Formula	Case	Method	Remark	Thermochemical threshold Eth(0 K) [eV]
gas-phase ion-pair dissociation e⁻ + RuOBr2 → RuBr2⁺ + O⁻ + e⁻	-	ωB97M-V//ωB97X-D3(BJ)	not checked against measurements; unsure, as CCSD(T) disagrees; a ground state's spin is unsure	12.03
e + ZrH2Cl2 → H + ZrHCl2+ + 2e (dissociative ionization, gas phase)	-	ωB97M-V//ωB97X-D3(BJ)	not checked against measurements	10.65
e + AlH2(OH) → H + AlH(OH)+ + 2e (dissociative ionization, gas phase)	-	CCSD(T)//ωB97X-D3(BJ)	not checked against measurements	10.65
gas-phase dissociative electron attachment e⁻ + IrCp(CNMe) → IrCp⁻ + CNMe	CNMe: methyl isocyanide	B2GP-PLYP-D3(BJ)//ωB97X-D3(BJ)	not checked against measurements; a ground state's spin is unsure	1.97